DFT results

O_i near the a-HfO$_2$/a-SiO$_2$ interface, within amorphous SiO$_2$, 4.0 Å off interface 1, attached to 2 O in charge state q = +2, to 3 Hf in charge state q = -2
functional: hybrid DFT (HSE06)
remark: one site in one model; the defect moves or rebonds away from this site; not converged with the cell's size; its depth differs with its charge; this method missed its lab check
0/-2 CTL referenced to the VBM of amorphous HfO$_2$: 1.57 eV
(0/-2) charge transition level below the CBM of amorphous HfO$_2$: 3.98 eV
0/-2 CTL referenced to the VBM of amorphous SiO$_2$: 2.35 eV
(0/-2) charge transition level below the CBM of amorphous SiO$_2$: 5.12 eV